DFT results

Formula & Symmetry & Method & Volume [Å³ per atom] \\
\hline
rhombohedral Ba₂CaB₂N₄ & #166 & r2SCAN+rVV10 & 16.8 \\
rhombohedral Y₃Pd₄ & #148 & r2SCAN meta-GGA & 20.6 \\
monoclinic RuTa₄Te₄ & #15 & r2SCAN meta-GGA & 29.1 \\
monoclinic MnTiO₄ & #14 & HSE06 hybrid DFT & 9.7 \\